Calculations on Cs2Ca2H2Cl3F (C2/m) with r²SCAN yield a relative energy E_rel (reference: Fmmm ordering) of -2.417 meV atom⁻¹.

Calculations on NiRh2Cs2S4 (Cm, no. 8) with r²SCAN yield a relative energy E_rel (reference: Fmmm ordering) of 3.141 meV atom⁻¹.

Calculations on Ru2In3Pb (Pmmm) with MACE-MPA-0 (machine-learned potential) yield a relative energy E_rel (reference: Fmmm ordering) of -4.829 meV atom⁻¹.

Calculations on Cu6Co3TiZr2 (Cmmm, no. 65) with HSE06 (remark: doubtful: it includes the strain energy of another functional's geometry) yield a relative energy E_rel (reference: Fmmm ordering) of 1.859 meV atom⁻¹.

With HISS, we obtain for NpLi3S4 (C2/c, no. 15) (remark: doubtful: it includes the strain energy of another functional's geometry) a relative energy E_rel (reference: Fmmm ordering) of 9.792 meV atom⁻¹.

With WC, we obtain for K2TeI2Br2 (P42/mnm, no. 136) (remark: doubtful: it includes the strain energy of another functional's geometry) a relative energy E_rel (reference: Fmmm ordering) of 11.36 meV atom⁻¹.

With PET-MAD-S 1.6 (machine-learned potential), we obtain for In2Au4SbBi (F222) (remark: doubtful: it relaxed to a cell whose proportions differ from the given one's by over 8%) a relative energy E_rel (reference: Fmmm ordering) of -6.477 meV atom⁻¹.